First-principles data

clean tungsten (110) surface, reaction [C4H9S]* + ZrCl4 → Cl* + [C4H9S]ZrCl3* at a full inhibitor layer of butanethiol (bound by BuSH → C4H9S* + ½ H2; 6.1 per nm²), less one molecule per cell,, 1.48 nm² cell by r2SCAN+rVV10 (remark: the reference layer relaxed to a lower form) -> transition-state Bader charge of the reacting W atom -0.18 e, transition-state Bader charge of the reacting S atom -0.69 e, transition-state Bader charge of the reacting Zr atom 2.06 e, transition-state Bader charge of the reacting Cl atom -0.67 e